Calculations on Cr7V (I4/mmm) with r2SCAN-L yield a formation energy of 0.0 eV/atom. Calculations on WTaMo4 (Cmmm) with GGA-PBEsol yield a formation energy of -0.1 eV/atom. Calculations on Rh2SrB2N (I4/mmm) with TM yield a formation energy of -0.8 eV/atom. Calculations on KNaO (P4/nmm) with TPSS yield a formation energy of -1.1 eV/atom. With MACE-MPA-0 (machine-learned potential), we obtain for Be2Zn4S5Se (P3m1) a formation energy of -0.8 eV/atom. Calculations on ordered ZnS0.25Te0.75 (Amm2) with LDA (remark: doubtful: it includes the strain energy of another functional's geometry) yield a formation energy of -0.3 eV/atom. Calculations on Zn3RhPt2Zr3 (P-62m) with OFR2 (remark: doubtful: it includes the strain energy of another functional's geometry) yield a formation energy of -0.8 eV/atom. Calculations on InY7O12 (Pm) with r2SCAN+rVV10 yield a formation energy of -3.6 eV/atom. Calculations on PdPtAgTa (I-4m2) with LDA yield a formation energy of -0.3 eV/atom. Calculations on CaB2SiO6 (R-3) with GGA-PBEsol yield a formation energy of -2.8 eV/atom. With HSE, we obtain for IrCs2ClBr5 (I4mm) a formation energy of -1.2 eV/atom. Calculations on Mg2InSbN4 (Pmn21) with SevenNet-0 (machine-learned potential) yield a formation energy of -0.3 eV/atom. With N12, we obtain for ordered In1.5Al1.5NAs2 (P3m1) a formation energy of -0.1 eV/atom. With r²SCAN, we obtain for CuNa4KO2Se (P4/mmm) a formation energy of -1.2 eV/atom. With rSCAN, we obtain for NbSi3C3Sn (Pm) (remark: doubtful: it includes the strain energy of another functional's geometry) a formation energy of 0.4 eV/atom. With RPA@r2SCAN, we obtain for SnCuTi2 (P4/mmm) a formation energy of -0.3 eV/atom. Calculations on Ti2MoNi (P4/mmm) with rev-vdW-DF2 yield a formation energy of -0.3 eV/atom. With PET-OMAD-S (machine-learned potential), we obtain for WNbSi2C4 (P3m1) a formation energy of 0.1 eV/atom. Calculations on Zn2MgS3 (Cmc21) with GGA-PBEsol yield a formation energy of -1.0 eV/atom. Calculations on K3NaSe2 (P-4m2) with r2SCAN+D4 (remark: doubtful: it includes the strain energy of another functional's geometry) yield a formation energy of -1.2 eV/atom. Calculations on Ti3NbC4 (Pmmm) with vdW-DF2 yield a formation energy of -0.9 eV/atom. With HSE, we obtain for Pt7Mn (Fm-3m) (remark: not the ground state) a formation energy of -0.3 eV/atom. Calculations on CuAgBa2 (R3m) with AM05 yield a formation energy of 0.0 eV/atom. With HSE, we obtain for Sr2HfAlO6 (Fm-3m) a formation energy of -3.0 eV/atom. With GGA-PBEsol, we obtain for Ga2InBP3Sb (Amm2) a formation energy of -0.1 eV/atom. Calculations on Ti6Si2As (P-62m) with OFR2 yield a formation energy of -0.8 eV/atom. Calculations on NaHSe (P21/m) with r²SCAN yield a formation energy of -0.7 eV/atom. In the lab, NaHSe (II, R-3m) shows a formation enthalpy of -27.8 kcal/mol. With LDA, we obtain for AlSc2N3 (Pmmm) (remark: doubtful: it includes the strain energy of another functional's geometry) a formation energy of -2.0 eV/atom. With r2SCAN+D3(BJ)-ATM, we obtain for TaMg2N3 (C2/m) a formation energy of -1.4 eV/atom. Calculations on VCr3W2 (Amm2) with GGA-PBEsol yield a formation energy of 0.0 eV/atom. Calculations on AlGa3In2P6 (Pmm2) with optB88-vdW (remark: doubtful: it includes the strain energy of another functional's geometry) yield a formation energy of -0.4 eV/atom. Calculations on Rb2Li2SnO4 (C2/m) with GGA-PBEsol yield a formation energy of -1.7 eV/atom.